Computed values

Formula  Symmetry  Case  Theory  Remark  Result  measured
Co (cobalt metal)  Fm3̄m, #225  (1 1 1) face, 16.0-Å-thick slab  DFT-PBEsol  -  γ_surf 2.48 J/m^2  Co (Fm-3m): mean surface energy 2.282 J/m² (high temperature, near melting point)
(1 1 0) half-Heusler AuLuSn surface  -  4.7-Å-thick slab  vdW-DF-C09  doubtful: it includes the strain energy of another functional's geometry  γ_surf 1.47 J/m^2  -
CuAu-ordered GaAlAs2  P-4m2  neutral Cu interstitial, 32-atom cell  DFT-PBE  -  displacement d_max of the most displaced host atom 0.084 Å  -
GeO₈SiSn₂  C2/m, #12  Bi_Sn center, on 1 of 6 sublattice sites  rSCAN  doubtful  total magnetization of the cell 0.926 μ_B  -